Calculated properties

MgBe$_8$C$_3$N$_2$ (P-3m1) | DFT (r2SCAN) | shear modulus 210 GPa | Young's modulus 467 GPa
TiO$_2$ (titanium dioxide) (C2/c), (001) facet | DFT (r2SCAN) (remark: perhaps lowered by a distortion) | surface energy 1.03 J/m²; vs observed: TiO2 (rutile, P42/mnm): mean surface energy 2.2 J/m² (surface enthalpy)
SrHfSnS$_5$ (C2/c) | DFT (r2SCAN) | formation energy -1.44 eV per atom
Mn$_2$W$_2$O$_9$ (Pmmn) | DFT (r2SCAN) | largest atomic moment 3.08 μB | magnetisation 0.00 T | lead of parallel spins over the best other order -16 meV per magnetic atom